When Ba4HfO6 (space group R-3c) is calculated with r2SCAN, the bulk modulus B_0 is 84 GPa.
We ran r2SCAN on SrPrCu2Ge2 (space group P-3m1) and found that its bulk modulus B_0 is 71 GPa.
We ran r2SCAN on LaCuGa2 (space group Cmmm) and found that its bulk modulus B_0 is 83 GPa.
We ran r2SCAN on Pr2PtZn (space group P21/m) and found that its bulk modulus B_0 is 68 GPa.